DFT results

Compound; Case; Functional; Remark; Axial ¹⁹⁵Pt hyperfine coupling b (A∥ = a + 2b) [MHz]
rutile (TiO2); Pt_Ti, charge -1, spin 1/2, about D2h symmetry, nucleus: Pt with 6 O at 2.02 to 2.08 Å, part of the defect and with the most spin; r²SCAN on HSE06 geometries; "transition-metal guests' couplings missed their lab check; the orbital term is left out, and may be large; in a test radical the isotropic part was over 25% off the all-electron value"; 148